HSE06 gives ZrMnFeP2 in I-4m2 an electronic density of states near the Fermi level (within about 0.4 eV) of 0.303 states/eV per atom.
r²SCAN gives Ni6AuAg3InSn in P3m1 an electronic density of states near the Fermi level (within about 0.4 eV) of 0.956 states/eV per atom, an isotropic shear modulus μ (Hill approximation) of 42.84 GPa, a polycrystalline Young's modulus (Hill) of 115.1 GPa, an elastic constant C11 of 186.7 GPa, an elastic constant C12 of 95.98 GPa and an elastic constant C13 of 82.14 GPa.
HSE06 gives Zn substituting for Pt in Pt2Al3 in P-3m1 (8.33% Zn) an electronic density of states near the Fermi level (within about 0.4 eV) of 0.153 states/eV per atom.
HISS gives cadmium substituting for gallium (site 3 of 3) in Ca2Zn3Ga4Si in C222 (1 out of 12) an electronic density of states near the Fermi level (within about 0.4 eV) of 0.193 states/eV per atom.
N12 gives La2Ir4CuAs3 in P-4m2 an electronic density of states near the Fermi level (within about 0.4 eV) of 0.506 states/eV per atom.
r2SCAN+SOC predicts that silicon substituting for aluminum (7-fold site) in SrCu2Al3 in Cmcm (1 out of 12) has an electronic density of states near the Fermi level (within about 0.4 eV) of 0.207 states/eV per atom.
r²SCAN predicts that iron substituting for iridium in IrRh2Ni5 in I4/mmm (1 out of 4) has an electronic density of states near the Fermi level (within about 0.4 eV) of 1.135 states/eV per atom, a spin polarization ratio near the Fermi energy of -43.38 %, a net magnetic moment of the simulation cell (spin only) of 27.31 μB and a maximum site-projected spin moment of 3.136 μB.
OFR2 gives Sc4CSe3 in Cmmm an electronic density of states near the Fermi level (within about 0.4 eV) of 0.365 states/eV per atom.
GGA-PBEsol gives Sr2Pt4NiGe3 in P-4m2 an electronic density of states near the Fermi level (within about 0.4 eV) of 0.710 states/eV per atom, an isotropic shear modulus μ (Hill approximation) of 23.25 GPa, a polycrystalline Young's modulus (Hill) of 65.54 GPa, an elastic constant C11 of 162.0 GPa, an elastic constant C12 of 72.19 GPa and an elastic constant C13 of 118.9 GPa.
r2SCAN+SOC gives HfAg3S4 in P-43m an electronic density of states near the Fermi level (within about 0.4 eV) of 0.683 states/eV per atom.
HSE06 gives a neutral Si vacancy (site 3 of 5) in Zr2Ti6Si7Ge in Cm (32-atom cell) an electronic density of states near the Fermi level (within about 0.4 eV) of 0.391 states/eV per atom.
GGA-PBEsol predicts that a neutral silver vacancy in Mg2LaAg in F-43m (calculated in a cell of 64 atoms) has an electronic density of states near the Fermi level (within about 0.4 eV) of 0.629 states/eV per atom.
SOGGA predicts that CrAu12In3 in P4/mmm has an electronic density of states near the Fermi level (within about 0.4 eV) of 0.385 states/eV per atom, a spin polarization ratio near the Fermi energy of 0.78 % and a maximum site-projected spin moment of 3.641 μB.
r²SCAN gives ReWCr10 in P-1 an electronic density of states near the Fermi level (within about 0.4 eV) of 0.758 states/eV per atom, an isotropic shear modulus μ (Hill approximation) of 142.0 GPa, a polycrystalline Young's modulus (Hill) of 365.9 GPa, an excess enthalpy over a mechanical mixture of C2/m WCr5 and C2/m ReCr5 of -1.685 meV/atom, a Poisson's ratio ν_H in the Hill approximation of 0.289 and a longitudinal wave speed c_L in a polycrystal of 6.845 km/s.
GGA-PBEsol predicts that Zn substituting for Au in BaAuGe in P63/mmc (1 in 8) has an electronic density of states near the Fermi level (within about 0.4 eV) of 0.701 states/eV per atom.
HISS predicts that zirconium substituting for strontium in SrPdAgSi2 in I-4m2 (1 out of 5) has an electronic density of states near the Fermi level (within about 0.4 eV) of 0.293 states/eV per atom.
LDA predicts that hafnium substituting for uranium in UWB4 in Cmmm (1 out of 4) has an electronic density of states near the Fermi level (within about 0.4 eV) of 0.693 states/eV per atom and a maximum site-projected spin moment of 0.000 μB.
GGA-PBEsol gives Nb5Ge2Sb in I4/mcm (remark: doubtful: it relaxed to a cell whose proportions differ from the given one's by over 8%) an electronic density of states near the Fermi level (within about 0.4 eV) of 0.572 states/eV per atom.
r²SCAN predicts that gallium substituting for aluminum (site 1 of 3) in Ag5Al3 in R3m (1 out of 12) has an electronic density of states near the Fermi level (within about 0.4 eV) of 0.262 states/eV per atom.
GGA-PBEsol gives Co2Pd9Au in P4/mmm an electronic density of states near the Fermi level (within about 0.4 eV) of 1.294 states/eV per atom, a spin polarization ratio near the Fermi energy of -49.08 % and a maximum site-projected spin moment of 2.115 μB.
r²SCAN predicts that Mg2AuIn in P4/mmm has an electronic density of states near the Fermi level (within about 0.4 eV) of 0.323 states/eV per atom.
GGA-PBEsol predicts that Ni substituting for Au in SrCa2Au in P4/mmm (1 in 8) has an electronic density of states near the Fermi level (within about 0.4 eV) of 0.878 states/eV per atom.
optB86b-vdW predicts that a neutral native antimony interstitial in Sb3Se2 in R-3m (calculated in a cell of 35 atoms) has an electronic density of states near the Fermi level (within about 0.4 eV) of 0.376 states/eV per atom.
r²SCAN predicts that IrPb in Cmcm has an electronic density of states near the Fermi level (within about 0.4 eV) of 0.544 states/eV per atom.